Within scalar-relativistic Hartree-Fock, the bromine–palladium neutral-atom pair in isolation (lowest state identified, spin-unrestricted SCF) (remark: unlike r2SCAN's) is found to have a number of unpaired electrons (nα − nβ) at r = 0.35 Å of 3.
Within r2SCAN+rVV10 with PBEsol's Born charges and ε∞, rock-salt-structured MgO with Mg-site Be substitution (8 in 16 f.u.) (monodomain at 0 K and constant strain, one unstressed quasi-random configuration, SG P1, pseudocubic lattice parameters a ≤ b ≤ c) (remark: this method missed its lab check; the rock-salt cell is probably only metastable; r2SCAN+rVV10 misses the rise in permittivity seen in real (Be,Mg)O films) is found to have a smallest principal component of the static permittivity tensor of 9.01, an intermediate principal static dielectric constant of 9.85 and a maximum principal static relative permittivity of 24.8.
Within DFT-r2SCAN, S on O's site in anatase TiO2 [I41/amd] is found to have a closest sulfur–oxygen distance, charge state +6 of 1.54 Å, a displacement of S from the lattice site in charge state +6 of 1.98 Å, a closest sulfur–titanium distance, charge state 0 of 2.27 Å and a displacement of S from the lattice site in charge state 0 of 0.71 Å.
the aqueous-phase ligand substitution [Sn(H2O)5]²⁺ + C2O4²⁻ → [Sn(C2O4)(H2O)2] + 3 H2O (ligand, in any protonation state: oxalate) was studied in PBE0-D3(BJ)/SMD//B3LYP-D4 with no outer waters (remark: the same calculation in ωB97M-V/SMD missed its lab check; the method's mean absolute error on like measurements is 8.8 log units), where its decadic logarithm of the complexation constant at 25 °C equals 20.9.
Within LC-ωPBE-D3(BJ)/SMD//B3LYP-D4, peracetic acid-mediated oxidation of the Ge–H bond of GeH(SiH3)F-H (a molecular model of SiGe) in water (with 3 extra explicit solvent waters and 1 molar etchant, an alternative (concerted oxidation) to the lowest-lying pathway found) (remark: this method missed its lab check; ωB97M-V's barriers for Ge and SiGe are far above those from measured etch rates) is found to have a Gibbs free energy barrier at 25 °C (largest rise from the reactants or any preceding minimum) of 153.8 kJ mol⁻¹.
an added sodium atom in amorphous SiO2 of low density (charge state 0, averaged over the lowest-energy site in each cell) was studied in DFT-r2SCAN (remark: not checked against measurements; the glass is a bond-switching model; charge or spin leaves the guest in some cells), where its solution energy relative to bulk Na equals 0.73 eV and its insertion energy relative to an isolated Na atom equals -0.35 eV.
A surface Si atom (bonded to F and 3 Si, and to N of the adsorbate; 1.3 Å below the adsorbate-free surface's top heavy atom) beside intact adsorbed N2H4 on Si(100)-(2×1) with the dangling bond of every dimer atom saturated by one F (θ = 0.85 nm⁻²) was studied in PBEsol ΔSCF on r2SCAN+rVV10 geometries, where its Si 2p3/2 BE (vs. E_vac of the adsorbate-free surface, one-point calibration to experiment) equals 106.86 eV and its Si 2p3/2 BE shift from the substrate signal equals 1.22 eV.
Within RPBE-D3//r2SCAN+rVV10, HfCl4 on hydroxylated α-Al2O3(0001) (5.1 terminal OH, 5.1 bridging OH per nm²) (not dissociated, surface concentration 0.73E14 cm-2) (remark: not checked against measurements; a bond of the surface opens) is found to have an Ead (negative values indicate attraction to the surface) of -1.53 eV.
The reaction Ga(CH3)3(g) → Ga(CH3)2* + CH3* (dissociative adsorption; Ga(CH3)2 goes to the As atom and CH3 to the Ga atom) at two top atoms that surface each other across a trough (bare Ga and bare As) on bare GaAs(110) (1.35 nm² surface cell) was studied in r2SCAN+rVV10, where its ΔZPE of reaction (separated reactants → product) equals 0.03 eV.
an isolated pair of neutral Cd and Os atoms (lowest electronic state found, relative to the separate atoms) was studied in scalar-relativistic PBE0 (remark: not checked against measurements; lacks spin-orbit coupling, which matters here), where its interatomic potential energy U(r) at r = 1.8 Å equals 9.387 eV, its interatomic potential energy U(r) at r = 2 Å equals 3.571 eV, its interatomic potential energy U(r) at r = 2.2 Å equals 0.882 eV, its interatomic potential energy U(r) at r = 2.4 Å equals -0.156 eV and its interatomic potential energy U(r) at r = 2.6 Å equals -0.431 eV.
Within DFT-HSE06, substitutional Al on the Si site (Al(Si)) in disilicon dinitride oxide [Cmc21] (remark: a lower state may be missing; the host's gap may be too narrow; not checked against measurements) is found to have a (0/1-) level relative to the valence band maximum of 0.75 eV and a (0/1-) level's depth below the conduction band minimum of 5.85 eV.
One impact of a neutral 5 eV Cl atom on rearranged form of amorphous SiO2 with F (incident along the normal, aimed at a point 0.1 Å from the highest Si atom, on a line that passes 0.89 Å from F 0.8 Å above the top and 0.10 Å from Si 0.4 Å below the top, slab at 0 K, depths below the host's highest atom, negative above it) was studied in r2SCAN molecular dynamics (remark: one trajectory, not a mean; a learned potential made the glass), where its potential energy change at 112.4 fs equals 3.19 eV, its potential energy change at 154.3 fs equals 2.49 eV, its potential energy change at 190.3 fs equals 1.77 eV, its potential energy change at 217.3 fs equals 2.04 eV and its potential energy change at 259.3 fs equals 1.88 eV.
Within a mean-field microkinetic model on rev-vdW-DF2 (worse than guessing on published processes), the three-step Ru(COD)(CO)3/O3/H2 thermal ALD process for Ru on Ru(0001) (doses: 10 Pa for 2 s then 100 Pa for 10 s then 100 Pa for 10 s, with 5 s purges, cod: 1,5-cyclooctadiene) (remark: this model missed its lab check; the model has no sink for the precursor's carbon, so any that stays limits growth; no growth of Ru, with solid RuO2 favoured; that may be false, as this functional puts deposition too far uphill) is found to have a net areal density of Ru atoms added per cycle at 100 °C of 0.00 atoms/nm².
the elementary step *IrCl(CO)3 + *SiCl3 → *Ir(CO)3 + *SiCl4 on the Si-terminated (011) surface of IrSi (b < a < c setting) was studied in r2SCAN+rVV10//rev-vdW-DF2 (remark: this method puts whole depositions too far uphill), where its reaction energy for separately adsorbed reactants and products equals 0.87 eV.
Within rev-vdW-DF2, loss of one I atom from adsorbed SiH2I2 to the surface, forming SiH2I* and I*, on Si-terminated NbSi2(10-12) (remark: it probably has a faster way to split) is found to have an I–Si distance in the transition state, breaking bond of 3.02 Å, a modulus of the imaginary harmonic frequency of the transition structure on a rigid slab of 33 cm⁻¹, a net adsorbate charge at the transition state from Bader analysis of -0.62 e and a zero-point energy contribution to the forward activation barrier of -0.02 eV.
Ti on Mg's site in MgO [Fm-3m] was studied in r2SCAN with HSE06 band edges (remark: this method missed its lab check), where its max. stable charge state q equals 2 e and its lower limit of the stable charge states equals 0.00 e.